DFT results

compound  space group  method  main component V_zz of the EFG tensor at Y [×10²¹ V/m²]  Y-site field-gradient asymmetry parameter  main component V_zz of the EFG tensor at Rh [×10²¹ V/m²]  Rh-site field-gradient asymmetry parameter  main component V_zz of the EFG tensor at Ag [×10²¹ V/m²]  Ag-site field-gradient asymmetry parameter
YRhAg  P6₃/mmc, No. 194  r2SCAN meta-GGA  1.80  0.00  6.64  0.00  -2.19  0.00